formula	space group	case	theory	remark	result
tetragonal Ti-Co-Cu compound Ti2CoCu	P4/mmm, No. 123	on the lattice of Ti2CoAu	LDA	-	density of states within about 0.2 eV of the Fermi level 1.515 states/eV per atom; mean Fermi velocity 1.888 10⁵ m/s; spin polarisation near the Fermi level 6.77 %; largest spin moment on one atom 0.410 μB
V3Mn5Co3Zn	P3m1	on the lattice of Nb3Mn5Co3Zn	r2SCAN	doubtful: the cells may be in different spin or electronic states, so their differences needn't come from the stated change	spin polarisation near the Fermi level -11.66 %
hexagonal iron telluride (FeTe)	P63/mmc, No. 194	-	LDA	-	net moment 0.55 μB/atom
orthorhombic tin magnesium oxide (Sn2MgO3)	Pmn21, No. 31	+1% biaxial strain in the (001) plane	HSE06	-	onset of strong absorption (10 per μm) 2.444 eV; reflectance at 589 nm 20.77 %; refractive index at 589 nm 2.674; extinction coefficient at 589 nm 0.009; refractive index at 193 nm 1.694; extinction coefficient at 193 nm 0.870